Simulation summary

Crystal & Space group & Theory & Result & measured \\
\hline
BaZnSi & #194 & r²SCAN & shear elastic modulus 35 GPa; modulus of elasticity in tension 84 GPa & - \\
PdTe2 & P-3m1 & r²SCAN & mass density 7.99 g/cc; formation energy with respect to competing phases -54 meV/atom; cohesive energy of the solid 3.21 eV per atom; total density of states (TDOS) at E$_F$ 0.47 per eV per atom & density = 8.3 g/cm³ (Cd(OH)2 (C6) type, single crystal, X-ray density) \\